{"formula": "gas-phase reaction Mg(OMe)2 → MgH(OMe) + HCHO", "xc": "PBE0-D3(BJ)", "remark": "not checked against measurements", "ΔH_298K for the reaction [kJ mol⁻¹]": 196.5, "molar reaction entropy Δ_rS_m at 298 K and 1 bar [J/(mol K)]": 140}
{"formula": "unimolecular decomposition of CCl2BrI(g) to CCl2I(g) and Br(g)", "xc": "CCSD(T)//ωB97X-D3(BJ)", "remark": "not checked against measurements", "bond dissociation energy at 0 K [eV]": 2.22}
{"formula": "neutral As atom interacting with a neutral Xe atom in vacuum", "case": "state: lowest found, ratio: interaction energy / unscreened nuclear repulsion energy", "xc": "scalar-relativistic r2SCAN", "remark": "not checked against measurements", "screening function φ(0.7 Å)": 0.0238, "screening function φ(0.8 Å)": 0.0166, "screening function φ(0.9 Å)": 0.0116, "screening function φ(1 Å)": 0.00836, "screening function φ(1.1 Å)": 0.00616, "screening function φ(1.2 Å)": 0.00460}
{"formula": "gadolinium and titanium co-doped monoclinic HfO2 (P21/c) on 12.5% and 6.25% of cation sites respectively, with 3.12% of O sites vacant for charge compensation", "case": "zero stress, one Hf26Gd4Ti2O62 special quasirandom structure (SQS)", "xc": "DFT-r2SCAN", "remark": "not checked against measurements; the polar phase is strongly distorted", "energy referenced to the polar Pca21 structure [meV per formula unit]": -31.4}
{"formula": "neutral Si atom interacting with a neutral Pd atom in vacuum", "case": "lowest electronic state found, head-on collision, vs. center-of-mass energy", "xc": "scalar-relativistic CCSD(T)", "remark": "not checked against measurements", "r_min at 1 eV [angstrom]": 1.625, "r_min at 3 eV [angstrom]": 1.559, "r_min at 10 eV [angstrom]": 1.419, "r_min at 30 eV [angstrom]": 1.232, "r_min at 100 eV [angstrom]": 0.997, "r_min at 1000 eV [angstrom]": 0.531}
{"formula": "SiO2", "sg": "P3121", "case": "α-quartz structure, in tension along [0001], other stresses relaxed", "xc": "DFT-r2SCAN", "length of the most stretched Si–O bond at 12.5% tensile strain [angstrom]": 1.622, "length of the most stretched Si–O bond at 13.8% tensile strain [angstrom]": 1.625, "length of the most stretched Si–O bond at 15% tensile strain [angstrom]": 1.627, "length of the most stretched Si–O bond at 17.5% tensile strain [angstrom]": 1.633, "length of the most stretched Si–O bond at 20% tensile strain [angstrom]": 1.639, "length of the most stretched Si–O bond at 22.5% tensile strain [angstrom]": 1.647}
{"formula": "low-density non-crystalline InGaZnO4 (mass density 5.53 g/cm³)", "case": "Zn atom (bonded to 4 O; 2.35 Å from the defect) at interstitial H (charge -1; as a hydroxyl; nearest metals Ga at 2.3 Å, Zn at 2.4 Å, Zn at 2.7 Å, Ga at 2.8 Å and In at 2.9 Å)", "xc": "LAK on r2SCAN geometries", "remark": "such values missed their lab check; a learned potential made the glass; metals trap two of the electrons, and in HSE06 such forms are almost never as stable as charge +1", "C_Q (e²qQ/h) of ⁶⁷Zn [MHz]": -11.4}
{"formula": "hydroxylated wurtzite ZnO(0001) (5.6 bridging OH nm⁻²) after F substitution of 0.9 OH nm⁻²", "case": "periodic surface cell, 1.08 nm² in area", "xc": "RPBE//r2SCAN+rVV10", "remark": "the polar slab has an unscreened field", "modification-induced vacuum level shift, measured against the potential deep inside the slab [eV]": 0.42}
{"formula": "orthorhombic YPtAl", "sg": "Pnma", "case": "after r2SCAN structural relaxation, unit cell with b < a < c", "xc": "LAK + Boltzmann transport with a constant relaxation time", "remark": "the same calculation in r2SCAN missed its lab check on Hall coefficients for a constant mean free path; the mean Hall coefficient's sign depends on the scattering that is assumed", "ordinary Hall coefficient R_0 at 295 K in a weak field parallel to a (negative for electron-like carriers) [×10⁻¹⁰ m³/C]": 4.33, "initial slope dρ_H/dB of the ordinary Hall resistivity for B ∥ b at 295 K (negative if electron-like) [×10⁻¹⁰ m³/C]": -4.52, "ordinary weak-field Hall coefficient at 295 K with the field along the c axis (negative for electron-like carriers) [×10⁻¹⁰ m³/C]": 4.01, "ordinary ⟨R_H⟩ (295 K, B → 0, orientation average) [×10⁻¹⁰ m³/C]": 1.27}
{"formula": "V_O+H complex in a-InZnO with In:Zn = 1:1", "case": "charge +1, H coordinated by 2 In (1.97 Å, 1.98 Å), nearest-neighbour O of H at 2.56 Å", "xc": "DFT-r2SCAN", "remark": "a learned potential made the glass; this method's wavenumbers just missed their lab check", "largest harmonic wavenumber of the hydrogen vibrations [1/cm]": 1343, "q_Bader(H) [e]": -0.50}
{"formula": "Si", "case": "interstitial oxygen diffusion, path: the lowest for long-range travel, charge 0", "xc": "DD-r2SCAN", "migration barrier [eV]": 2.61}
{"formula": "Ru (0001), bare", "case": "pentakis(dimethylamido)tantalum adsorbed on a full inhibitor layer of (dimethylamino)trimethylsilane (bound by SiMe3(NMe2) → SiC5H14N* + ½ H2; 1.9 per nm²), 1.57 nm² of surface per supercell", "xc": "transition-state theory on optB88-vdW//r2SCAN+rVV10", "remark": "not checked against measurements; with estimated vibrations", "log10(k_des/s⁻¹) for molecular desorption at 150 °C": 11.2, "log10(k_des/s⁻¹) for molecular desorption at 250 °C": 12.8}
{"formula": "an isolated pair of neutral F and Cr atoms", "case": "lowest electronic state found", "xc": "scalar-relativistic r2SCAN", "relative energy E_rel of the second-lowest vs. the lowest electronic configuration found at 1.1 Å [eV]": 0.37, "relative energy E_rel of the second-lowest vs. the lowest electronic configuration found at 1.2 Å [eV]": 0.70}
{"formula": "rock-salt MgO with 1 Be for Mg in 16 formula units", "case": "(111) film at +1% biaxial strain, space group Cm", "xc": "DFT-PBEsol", "remark": "not checked against measurements", "lowest optical phonon frequency at q = 0 (32-atom cell, no non-analytic correction) [1/cm]": 189, "highest Γ-point optical phonon frequency (32-atom cell, without LO-TO splitting) [1/cm]": 703}
{"formula": "bare W(110)", "case": "bis(tert-butylimido)bis(dimethylamido)molybdenum adsorbed on a full inhibitor layer of acetylacetone (enol) (bound by Hacac → C5H7O2* + ½ H2; 2.7 per nm²), 1.48 nm² cell", "xc": "transition-state theory on optB88-vdW//r2SCAN+rVV10", "remark": "not checked against measurements; with estimated vibrations", "Arrhenius E_a for molecular desorption at 250 °C [eV]": 0.96, "log10(k_des/s⁻¹) for molecular desorption at 150 °C": 8.2, "log10(k_des/s⁻¹) for molecular desorption at 250 °C": 10.4, "log10(k_des/s⁻¹) for molecular desorption at 350 °C": 11.9}
{"formula": "a free-standing (112) film of 8 cation layers cut from tetragonal (P42/nmc) HfO2", "case": "indexed on a 3.6 × 3.6 × 5.2 Å cell, bare", "xc": "r2SCAN on r2SCAN+rVV10 geometries", "remark": "not checked against measurements", "bulk energy of the parent phase with respect to monoclinic P21/c bulk [meV per cation]": 147.5}
{"formula": "an interstitial N2 molecule in amorphous In-Ga-Zn oxide (In:Ga:Zn = 3:1:2)", "case": "at a site beside a void where it rests at charge 0 as an N2 molecule, with N bonded to no metal, and N bonded to In at 2.47 Å, Fermi level at the conduction band minimum, against N2 gas", "xc": "DFT-HSE06", "remark": "a learned potential made the glass; not checked against measurements; without dispersion; one site in one model", "E_form, charge state 0 [eV]": 2.40}
{"formula": "amorphous In-Zn-O with In:Zn = 1:3", "case": "O atom (bonded to 2 In and 1 Zn; to 3 In and 1 Zn without the defect; 1.55 Å from the defect) at interstitial H (charge +1; as a hydroxyl; nearest metals Zn at 2.4 Å, Zn at 2.5 Å, Zn at 2.5 Å, Zn at 2.5 Å and In at 2.6 Å)", "xc": "DFT-r2SCAN", "remark": "such values missed their lab check; a learned potential made the glass", "C_Q (e²qQ/h) of ¹⁷O [MHz]": 3.34, "electric field gradient asymmetry parameter": 0.54}
{"formula": "amorphous In-Ga-Zn oxide (In:Ga:Zn = 2:2:1)", "case": "O atom (bonded to 3 Ga; 3.77 Å from the defect) at interstitial H (charge -1; as H on metal; nearest metals Zn at 1.6 Å, In at 1.9 Å, In at 3.0 Å, Zn at 3.3 Å and Zn at 3.3 Å)", "xc": "LAK on r2SCAN geometries", "remark": "such values missed their lab check; a learned potential made the glass; usually not the lowest form at this charge; includes a lasting rearrangement of the glass", "C_Q (e²qQ/h) of ¹⁷O [MHz]": 4.59}
{"formula": "one Cu atom on suspended single-layer 1H-WSe2 with two adjacent Se2 double vacancies, each an empty column", "case": "as adsorbed, periodic sheet model with 77 atoms", "xc": "r2SCAN+rVV10", "highest occupied eigenvalue aligned to the electrostatic vacuum potential on the atom's side [eV]": -5.00, "absolute LUMO level on the vacuum scale, atom side [eV]": -4.60}
{"formula": "hydrogenated amorphous silicon-carbon alloy (a-SiC:H) with 42 at.% H (model composition Si40C44H60)", "case": "reaction Si-Si + HF → Si-F + H-Si of one molecule with one Si-Si bond, for one 2.48 Å bond taken as typical, between an attacked Si with 3 C and 1 Si nearest neighbours and a leaving Si with 3 C and 1 Si at 99°, 107° and 110° to the bond", "xc": "r2SCAN+rVV10", "remark": "the glass is a bond-switching model; the highest of 2 saddles", "computed HOMO–LUMO gap of the transition-state cell at Γ [eV]": 2.87}
{"formula": "bare (100)-oriented copper surface", "case": "ordered monolayer of the thiol C12H10S (R-SH → RS* + ½ H2, R = biphenyl-4-yl), 4.51 molecules/nm², 2 per cell", "xc": "BEEF-vdW on rev-vdW-DF2 geometries", "remark": "this kind of calculation missed its lab check; without the metal adatoms that real thiolates bind; such changes were mostly too negative", "work-function modification Δϕ due to the coating [eV]": -1.17}
{"formula": "AlN", "case": "substitutional molybdenum impurity at the aluminum site, ground-state configuration in each charge state", "xc": "DFT-r2SCAN", "remark": "not checked against measurements", "trace of the relaxation volume tensor for q = +1, E_F at the VBM [Å3]": 5.6, "relaxation volume in charge state +1 with the Fermi level at the conduction band minimum [Å3]": 12.3, "biaxial strain coefficient of the formation energy ((001) plane, tensile strain positive) in charge state +1, Fermi energy at the valence-band maximum [meV/%]": -73, "strain coefficient of the formation energy for uniaxial stress along [100], tension positive, charge state q = +1, E_F = VBM [meV/%]": -26}
{"formula": "tetragonal CaRu2P2", "sg": "I4/mmm", "case": "r²SCAN geometry", "xc": "HSE06 + Boltzmann transport with a constant mean free path", "remark": "the same calculation in r2SCAN missed its lab check", "ordinary Hall coefficient R_0 at 295 K in a weak field parallel to a (negative for electron-like carriers) [×10⁻¹⁰ m³/C]": 2.41, "ordinary weak-field Hall coefficient at 295 K with the field along the c axis (negative for electron-like carriers) [×10⁻¹⁰ m³/C]": -3.65, "ordinary ⟨R_H⟩ (295 K, B → 0, orientation average) [×10⁻¹⁰ m³/C]": 0.392}